Crystal  Space group  Method  Remark  Lowest optical phonon frequency at Γ (imaginary shown as negative) [cm-1]
Mn$_2$Pt$_5$Zn  Pbam  PBEsol  -  48.95
In$_3$Ni$_7$  C2/m  PBEsol  -  83.62
CoFe$_5$Mn$_2$  I4mm  PET-OMat-S (machine-learned potential)  -  194.7
Co$_3$Fe$_3$Ni  I4mm  PBEsol  -  82.19
GaIrO$_6$Sr  P312  SevenNet-0 (machine-learned potential)  -  86.43
Ca2LaGa6  P6/mmm  r2SCAN  -  59.86
BaPdSr$_3$  Cmc2$_1$  PET-MAD-S 1.6 (machine-learned potential)  -  35.85
Mg2ZrTi  P4mm  PBEsol  -  119.9
Cd$_3$S$_3$TeZn  Cm  Stillinger-Weber (force field)  -  77.55
Ag$_7$Al$_3$  P$\bar{1}$  PBEsol  -  53.37
AgAu$_2$CuSn$_2$  Cmme  PET-OMat-S (machine-learned potential)  -  30.56
GeTe$_4$Zn$_2$  I$\bar{4}$2m  PET-OMAD-S (machine-learned potential)  -  53.62
MgNiSn$_2$  Cmmm  MACE-MPA-0 (machine-learned potential)  -  71.35
CoCu$_3$Ni  I4mm  PET-OMat-S (machine-learned potential)  -  107.2
Au$_5$In  P2/m  SevenNet-0 (machine-learned potential)  -  32.65
CuTi$_2$W  P4/mmm  EAM (force field)  doubtful: it relaxed to a cell whose proportions differ from the given one's by over 8%  133.8
Ti3In2Se6  C2/m  PBEsol  -  46.88
NbTe$_5$  Cmcm  rVV10  -  22.78
PtNi2Cu3  P3m1  r2SCAN  doubtful  52.06
Al$_3$PdTa$_2$  P6$_3$/mmc  EAM (force field)  doubtful: it relaxed to a cell whose proportions differ from the given one's by over 8%  -64.35
N$_5$Ti$_2$V$_2$Zr  I4/mmm  PBEsol  -  118.8
Al$_3$CoTa$_2$  P6$_3$/mmc  PET-OMat-S (machine-learned potential)  -  83.88
CdI$_4$V  C2/m  MACE-MPA-0+D3(BJ) (machine-learned potential)  -  49.86
CIn$_2$NV$_4$  P$\bar{3}$m1  r2SCAN  -  68.81
FeLiO$_6$Pb$_2$  C2/c  PET-OMat-S (machine-learned potential)  not the ground state  38.95
Zr5GaSn2  I4/mcm  PBEsol  -  75.26
Ta$_5$Ti$_2$  I4/mmm  SevenNet-l3i5 (machine-learned potential)  -  42.41
TaNb2Si6  C222  PET-OMat-S (machine-learned potential)  -  125.5
Ni$_2$Y$_3$Zn  P4/mmm  PBEsol  -  61.64
Au$_2$BrCs$_3$  P4/mmm  PET-OMat-S (machine-learned potential)  -  22.81
Au$_3$Cu$_2$Zn$_3$  P$\bar{6}$2m  PET-OMat-S (machine-learned potential)  -  48.31
AgCuLa$_2$  P4/mmm  PET-OMAD-S (machine-learned potential)  -  60.02